Task: estimate the HSE06 on r2SCAN geometries result for a Zn atom (bonded to 4 O; 3.82 Å from the defect) at an O vacancy holding one H (charge +1; as H on metal; the missing O was bonded to 3 In; nearest metals In at 2.1 Å, In at 2.2 Å, In at 2.6 Å, Ga at 2.7 Å and Ga at 3.2 Å) in a-In–Ga–Zn–O with cation ratio In:Ga:Zn = 2:1:3 (remark: such values missed their lab check; a learned potential made the glass).
Answer: zinc-67 quadrupolar coupling C_Q -17.6 MHz

Q: What does DFT-r2SCAN give for a Zn atom (bonded to 4 O at 1.95 to 2.01 Å) in a-InZnO (In:Zn = 1:2) (sample 6, generated by quenching, no defect introduced) (remark: such values missed their lab check; a learned potential made the glass; the sign means little, as η is near 1)?
A: The zinc-67 quadrupolar coupling C_Q is 6.0 MHz and the electric-field-gradient (EFG) asymmetry η is 0.93.

Q: What does DFT-r2SCAN give for a Zn atom (bonded to 4 O at 1.91 to 2.01 Å) in a-In–Ga–Zn–O with cation ratio In:Ga:Zn = 1:3:6 (sample 6, generated by quenching, no defect introduced) (remark: such values missed their lab check; a learned potential made the glass)?
A: The zinc-67 quadrupolar coupling C_Q is 13.6 MHz and the electric-field-gradient (EFG) asymmetry η is 0.82.

Task: estimate the HSE06 on r2SCAN geometries result for a Zn atom (bonded to 3 O and 1 H; to 4 O without the defect; 1.73 Å from the defect) at an O vacancy holding one H (charge +1; as H on metal; the missing O was bonded to 4 Zn; nearest metals Zn at 1.9 Å, Zn at 2.0 Å, Zn at 2.1 Å, Zn at 2.1 Å and Zn at 3.5 Å) in a-InZnO (In:Zn = 1:5) (remark: such values missed their lab check; a learned potential made the glass).
Answer: zinc-67 quadrupolar coupling C_Q -10.6 MHz